Simulation summary

Within r2SCAN+rVV10, rhombohedral Bi<sub>4</sub>Se<sub>3</sub>(0001)/hexagonal potassium arsenide (0001) is found to have a shortest distance across of 3.20 Å and an interface dipole of 3.07 eV. F-43m BeTe(111)A on R-3c Al2O3(0001), fit 2 was studied in r2SCAN+rVV10 with HSE06 band edges, where its valence offset (film less substrate) equals 3.88 eV and its conduction offset (film less substrate) equals -1.94 eV. Within r2SCAN+rVV10 with HSE06 band edges, anti-Ruddlesden-Popper Na<sub>4</sub>OI<sub>2</sub>(001) deposited on trigonal AgScSe<sub>2</sub>(10-10) is found to have a valence offset (film less substrate) of 0.108 eV and a conduction offset (film less substrate) of 2.48 eV. tetragonal nickel fluoride (100)/hexagonal molybdenum ditelluride (0001) was studied in r2SCAN+rVV10, where its work of separation equals 0.319 J/m², its shortest distance across equals 3.28 Å and its interface dipole equals 0.459 eV. YNi<sub>2</sub>Al<sub>5</sub> in Immm, No. 71 was studied in DFT-r2SCAN, where its bulk modulus equals 110 GPa. Within r2SCAN+rVV10 with HSE06 band edges, CuAu-I-type platinum manganese (101) on a tetragonal La<sub>2</sub>Pd<sub>2</sub>O<sub>5</sub>(110) substrate (remark: this method failed a lab check: a barrier's change between two metals on one substrate) is found to have an electron barrier of 0.686 eV and a hole barrier of 2.17 eV. F-43m GaAs(110) on Pm-3m BaSnO3(110), fit 4 was studied in r2SCAN+rVV10 with HSE06 band edges, where its valence offset (film less substrate) equals 2.32 eV and its conduction offset (film less substrate) equals 1.04 eV. Within DFT-r2SCAN, cubic scandium trifluoride is found to have a computed least direct gap of 7.50 eV. Within r2SCAN+rVV10 with HSE06 band edges, hexagonal aluminum nitride (11-20) deposited on hexagonal barium nickelate (10-10) is found to have a valence offset (film less substrate) of 1.09 eV and a conduction offset (film less substrate) of 3.54 eV. R-3 Ba2BiSbO6(10-14) on F-43m CdSe(110) was studied in r2SCAN+rVV10, where its work of separation equals 0.839 J/m², its shortest distance across equals 2.21 Å and its interface dipole equals -1.26 eV. Within r2SCAN+rVV10, a vertical magnesium iodide/palladium diselenide heterostructure of monolayers is found to have a binding energy of 10.8 meV/Å², a spacing of 3.53 Å and an interface dipole of -0.132 eV. Pbcn CaB2O4(101) on Fm-3m SrSe(100) was studied in r2SCAN+rVV10 with HSE06 band edges, where its valence offset (film less substrate) equals -3.47 eV and its conduction offset (film less substrate) equals 0.811 eV. rock-salt niobium nitride (100)/monoclinic barium orthotitanate (001) was studied in r2SCAN+rVV10, where its shortest distance across equals 2.18 Å and its interface dipole equals 1.57 eV. Within DFT-r2SCAN, F dissolved in Cu at 800 K is found to have a free energy of segregation to grain boundaries of -0.884 eV, a segregation energy at the deepest site of -1.23 eV and a volume added per dissolved atom of 0.606 Å³. Mg<sub>3</sub>Se<sub>2</sub>S in Cc, No. 9 was studied in derived from HSE06 and from an estimate of the branch point (r2SCAN), where its shifted height of the branch point above the conduction-band bottom equals -1.408 eV. scheelite-type CaZnF<sub>4</sub>(101)/hexagonal boron nitride (0001) was studied in r2SCAN+rVV10, where its work of separation equals 0.306 J/m², its shortest distance across equals 2.39 Å and its interface dipole equals 0.800 eV. rhombohedral RbSmO<sub>2</sub>(10-14) deposited on tetragonal tribarium silicate (112) was studied in r2SCAN+rVV10 with HSE06 band edges (remark: 4f levels left out), where its valence offset (film less substrate) equals -0.416 eV and its conduction offset (film less substrate) equals -0.470 eV. Within r2SCAN+rVV10 with HSE06 band edges, body-centered cubic tungsten(110) on a M'-type gadolinium tantalate (001) substrate, coincidence cell 4 (remark: this method failed a lab check: a barrier's change between two metals on one substrate; 4f levels left out) is found to have an electron barrier of 1.70 eV and a hole barrier of 3.90 eV. orthorhombic chromium monoboride (021) on an orthorhombic calcium orthostannate (010) substrate, coincidence cell 4 was studied in r2SCAN+rVV10 with HSE06 band edges (remark: this method failed a lab check: a barrier's change between two metals on one substrate), where its electron barrier equals 1.07 eV and its hole barrier equals 3.40 eV. Within r2SCAN+rVV10, tetragonal Ba<sub>2</sub>OTe(001)/trigonal SrZn<sub>2</sub>P<sub>2</sub>(0001) is found to have a work of separation of 0.563 J/m², a shortest distance across of 2.81 Å and an interface dipole of -1.45 eV. tetragonal lutetium orthovanadate (110) deposited on cubic calcium selenide (100) was studied in r2SCAN+rVV10 with HSE06 band edges, where its valence offset (film less substrate) equals -3.68 eV and its conduction offset (film less substrate) equals -2.10 eV. Within r2SCAN+rVV10, Cmcm SnSe(010) on P63/mmc SrIn2P2(0001), fit 2 is found to have a work of separation of 0.860 J/m², a shortest distance across of 2.66 Å and an interface dipole of -0.496 eV. Within DFT-r2SCAN, the (011) surface of HfFe2Si2 in Pbcm is found to have a surface energy of 1.85 J/m². Within r2SCAN+rVV10, cubic calcium sulfide (100)/cubic barium magnesium tungstate (100) is found to have a work of separation of 1.56 J/m², a shortest distance across of 2.45 Å and an interface dipole of 0.0261 eV.